trigonal SnSi4C5 in P3m1, -1.2% isotropic strain within the (0001) plane by DFT (PBE) -> a 3.159 angstrom, lattice parameter c 13.19 angstrom, crystallographic density Dx 4.241 g/cm³, mean nearest-neighbor separation 1.907 angstrom, shortest Sn–neighbor distance in the first coordination shell 2.056 angstrom, longest Sn–neighbour distance in the first coordination sphere 2.206 angstrom
LaAl2N3 in P-3m1 by DFT (PBE) -> mean atomic volume 11.6 Å³/atom
rhombohedral Cd2Zn3S3Se2 in R3m, uniaxially strained by -1.5% along [0001] by MACE-MPA-0+D3(BJ) (machine-learned potential) -> mean atomic volume 22.9 Å³/atom
tetragonal RbZr2PCl6 in P4/mmm by PET-OMat-S (machine-learned potential) (remark: without LO-TO splitting) -> top zone-centre optical mode 290 cm-1
tetragonal GeZn2PSb in P4mm by LDA (VWN) -> density of states N(E) averaged over approximately EF ± 0.2 eV 0.336 states/eV per atom
NbP in I41md by DFT (PBE) -> mean atomic volume 16.0 Å³/atom
cubic Na3ScI6 in Fm-3m, at p = 4.5 GPa by DFT (PBEsol) -> mean atomic volume 33.6 Å³/atom
trigonal Sc2YN3 in P-3m1 by LDA (VWN) -> density of states N(E) averaged over approximately EF ± 0.2 eV 0.030 states/eV per atom
orthorhombic CdSnHg2Te4 in Pmmm by r2SCAN meta-GGA -> mean atomic volume 29.1 Å³/atom
TiMo in Pm-3m by DFT (PBE) -> B0 178 GPa
monoclinic CuGaSSe in Cc, +0.75% isotropic strain within the (001) plane by DFT (PBE) -> longest S–neighbour distance in the first coordination sphere 2.351 angstrom, out-of-plane strain ε⊥ for the (001) orientation -0.860 %
trigonal MgCd3Zn2Te6 in P3m1 by DFT (PBEsol) -> formation energy -0.44 eV/atom